First-principles data

Calculations on Co incorporated on the B sublattice in BN in #216 (charge +1, spin 1/2, about Cs symmetry, nucleus: N with 3 B at 1.52 to 1.57 Å and 1 Co at 1.74 Å, 1.74 Å from the atom with the most spin) with r²SCAN on HSE06 geometries (remark: in a test radical the isotropic part was over 25% off the all-electron value) yield a ¹⁴N Fermi contact hyperfine constant of 10.4 MHz and a dipolar hyperfine coupling T of ¹⁴N (A∥ = A_iso + 2T) of 7.58 MHz.

Calculations on Hf incorporated on the Al sublattice paired with Mg incorporated on the Al sublattice in AlN (charge +1, spin 1/2, about Cs symmetry, nucleus: N with 3 Al at 1.91 Å and 1 Mg at 2.18 Å, with the most spin) with DD-PBE0 on HSE06 geometries yield a ¹⁴N Fermi contact hyperfine constant of 16.4 MHz, a dipolar hyperfine coupling T of ¹⁴N (A∥ = A_iso + 2T) of 30.9 MHz, an e²Qq/h (¹⁴N) of 5.14 MHz and a Voronoi spin population of the atom of 0.648 electrons.

Calculations on Re on Ga's site in wurtzite GaN in P63mc (charge +2, spin 1, about C3v symmetry, nucleus: N with 1 Re at 1.94 Å and 3 Ga at 2.03 Å, 1.94 Å from the atom with the most spin) with r²SCAN on HSE06 geometries (remark: in a test radical the isotropic part was over 25% off the all-electron value) yield a ¹⁴N Fermi contact hyperfine constant of 1.84 MHz and a dipolar hyperfine coupling T of ¹⁴N (A∥ = A_iso + 2T) of -1.61 MHz.